Calculated properties

product-side complex in the gas-phase protolytic ligand exchange ScHCl2 + H2 → ScH2Cl + HCl, S = 0 by ωB97X-D3(BJ) → Sc–Cl distance (bond broken in the reaction) 2.66 Å, Mayer bond order (MBO) of the Sc–Cl bond cleaved during the reaction 0.34, interatomic distance for the H–H bond that undergoes cleavage 3.89 Å, Mayer index for the H–H bond that undergoes scission 0.00, Sc–H separation for the bond created by the reaction 1.80 Å, MBO of the Sc–H bond that forms in the reaction 0.96
monoclinic HfO2 (space group P21/c), Ba_Hf-S_O, charge -1, spin 1/2, on the O site with 3 Hf at a mean 2.08 Å, about C1 symmetry, nucleus: O with 3 Hf at 2.06 to 2.25 Å and 1 S at 2.31 Å, 2.31 Å from the atom with the most spin by DD-PBE0 on HSE06 geometries (remark: this charge is never the stable one) → ¹⁷O A_iso -58.9 MHz, A_dip(¹⁷O) (A∥ = A_iso + 2A_dip) -48.3 MHz, ¹⁷O NQCC -3.13 MHz, ∫(ρ↑ − ρ↓) dV over the atom's Voronoi cell 0.286 electrons
NbSi2 (space group P6222), Ag migration by the vacancy mechanism, on Si's site, paired with a vacancy of Si by DFT (r2SCAN) (remark: not checked against measurements; activation energies built on it missed their lab check) → migration energy along [001] 1.01 eV, upper bound on the 3D migration barrier 1.24 eV, energy of the highest solute–vacancy exchange transition state above the lowest-energy solute–vacancy pair 0.51 eV
α-cristobalite SiO2(101) slab bearing 4.9 single silanols (≡Si-OH) per square nanometer of surface, band of the Si-O stretch of OH bonded to Si (mixed with the bend of OH bonded to Si; motion of the slab's own bonds; one mode per cell) at the reacting site after the step O-HfCl3* + H → O-HfCl2* + HCl (earlier: HfCl4 binds at O-H and loses Cl as HCl), cell covering 1.6 square nanometres by DFT (PBEsol) (remark: not checked against measurements; the product may have lower forms; less sure, as it couples to atoms that were held) → per-cell infrared absorption intensity for light polarized normal to the surface 33 km/mol